DFT results

* Ru(10-10)/1L MoSe2 contact: r²SCAN+rVV10 with HSE06 band edges (remark: this method failed a lab check: a barrier's change between two contacts, against spectra) ΦBn 0.831 eV, ΦBp 0.974 eV
* Au(001) coating on polar orthorhombic hafnia-structured HfO2(110): r²SCAN+rVV10 with HSE06 band edges ΦBn 3.31 eV; vs measured: Au on HfO2: Schottky barrier for electrons = 3.7 eV (film, internal photoemission)
* Sb in place of Si at the interface of CoSi2(111) on Si(111), type A, 1.95×10¹⁴ per cm²: r2SCAN (remark: an idealized interface; this method failed its lab check) electron barrier height 0.14 eV, ΦBp 0.63 eV
* Ti5Ge3/β-Ga2O3(001) Schottky junction: r²SCAN with HSE06 band edges (remark: this method failed its lab check) ΦBn -0.04 eV, ΦBp 4.22 eV
* Ga(010) coating on BP(110): r²SCAN+rVV10 with HSE06 band edges ΦBn 1.42 eV
* Al3Sc(111) on MgO(110) (rock salt structure): r²SCAN+rVV10 with HSE06 band edges ΦBn 2.24 eV
* film of Chevrel-phase Mo3Te4(10-11) on orthorhombic AlGaN2(010) [wurtzite (10-10)]: r²SCAN+rVV10 with HSE06 band edges (remark: this method failed a lab check: a barrier's change between two metals on one substrate) ΦBn 2.63 eV, ΦBp 1.76 eV
* WC/InGaP2(001) Schottky junction: r²SCAN with HSE06 band edges (remark: this method failed a lab check: a barrier's change between two contacts on one III–V crystal; this method failed a lab check: a barrier's change between two nitrides or other such compounds on Si or Ge) ΦBn 0.61 eV, ΦBp 1.13 eV